DFT results

[RPBE] individual Pd atom on an uncovered ZrN(100) substrate, unreacted with the surface (remark: the same calculation in r2SCAN+rVV10 missed its lab check): binding energy against the free atom (positive if bound) = 2.36 eV
[r2SCAN+rVV10] single Rh atom adsorbed on bare Ge(100) in the p(2×2) asymmetric-dimer reconstruction, including any reaction with the surface (remark: this method missed its lab check; an atom lies within the surface; it reacts with the surface, and a lower structure may well be missing): binding energy against the free atom (positive if bound) = 6.04 eV
[RPBE] a single Sn adatom on bare TiC(100), unreacted with the surface (remark: the same calculation in r2SCAN+rVV10 missed its lab check): binding energy against the free atom (positive if bound) = 2.16 eV
[r2SCAN+rVV10] a single In adatom on W(110), with half a layer of O in threefold hollows (2×1), unreacted with the surface (remark: this method missed its lab check): binding energy against the free atom (positive if bound) = 2.75 eV
[PBEsol] individual Re atom on an uncovered GaN(10-10) substrate, unreacted with the surface (remark: the same calculation in r2SCAN+rVV10 missed its lab check; rests on an intact structure that is metastable against reacting with the surface): binding energy against the free atom (positive if bound) = 4.00 eV
[rev-vdW-DF2] single Mn adatom on α-cristobalite SiO2(101) with 4.9 F per nm², unreacted with the surface (remark: the same calculation in r2SCAN+rVV10 missed its lab check): binding energy against the free atom (positive if bound) = 0.14 eV
[r2SCAN+rVV10] individual Cu atom on an uncovered IrO2(110) substrate, unreacted with the surface (remark: this method missed its lab check; may include a change of the surface itself; the thin slab distorts): binding energy against the free atom (positive if bound) = 3.34 eV
[rev-vdW-DF2] lone In adatom on the H-terminated 4H-SiC(0001) surface, one H per top-layer Si, unreacted with the surface (remark: the same calculation in r2SCAN+rVV10 missed its lab check): binding energy against the free atom (positive if bound) = 0.41 eV